{"formula": "(0001) surface of α-quartz (SiO2) with 9.7 geminal silanol groups per nm²", "case": "C atom (bonded to 3 H and In; one of 3 alike) of intact adsorbed InMe3, coverage 0.70 per nm²", "xc": "HSE06 ΔSCF on r2SCAN+rVV10 geometries", "remark": "not checked against measurements", "EB(C 1s) − EB(C 1s, C bonded to 3 H and In in gas-phase InMe3) [eV]": -0.74}